Within vdW-DF, the (110) SnSiGe₂ surface in Imm2 (3.9 Å film, hydrogen-capped) is found to have a computed smallest valence-to-conduction band gap at the same k-point of 3.160 eV.

A Se dopant on an I site (2-fold site) in Cs₂CaI₄ in I4/mmm (1 in 20) was studied in HSE06 (remark: doubtful: it includes the strain energy of another functional's geometry), where its substitutional energy equals 2.17 eV.

Within TM, a Ru dopant on a Mo site in molybdenum diphosphide in Cmc2₁ (1 in 12) (remark: doubtful: it includes the strain energy of another functional's geometry) is found to have a substitutional energy of 0.82 eV.

Within r²SCAN+rVV10, the (100) surface of Mg2SnSiP4 in I-4 (11.6 Å film) is found to have an ionization potential (IP) of 5.19 eV.

the (001) NiCu₈ surface in I4/mmm (5.3 Å film) was studied in PBEsol, where its work function equals 4.83 eV.

Within r²SCAN, the (010) BaSrGe₂ surface in Pmc2₁ (12.5 Å film) is found to have a γ_surf of 0.71 J/m^2.

Within r²SCAN, a neutral S vacancy in Cs₃RbS₂ in P4̄m2 (24-atom cell, from the pure elements) is found to have an E_f of 4.23 eV.

Within HSE06, Ga₆NP₅ in P3m1 is found to have a computed largest gap near E_F of 0.360 eV and a computed gap between the highest occupied and lowest unoccupied levels of 0.360 eV.